Pd5SnGe (space group P4/mmm), Mg substituting for Sn, 1 in 4 by r²SCAN -> D(E) averaged from about 0.4 eV below to about 0.4 eV above EF 0.228 states/eV per atom
Cu3Ru4O12 (space group Im-3, #204) by r²SCAN -> D(E) averaged from about 0.4 eV below to about 0.4 eV above EF 0.663 states/eV per atom
Cu2UGe2 (space group I4/mmm, #139), hafnium atom occupying a uranium lattice site (Hf_U), 1 out of 5 by PBEsol -> a-axis lattice constant 3.931 Å, c-axis lattice parameter 10.35 Å, ⟨dNN⟩ (dopant site, 16-fold coordination) 3.126 Å, ΔV/V (per-atom volumes) -1.436 %
NiAs-type CuSn, nickel atom occupying a copper lattice site (Ni_Cu), 1 out of 16 by r2SCAN+rVV10 -> D(E) averaged from about 0.4 eV below to about 0.4 eV above EF 0.280 states/eV per atom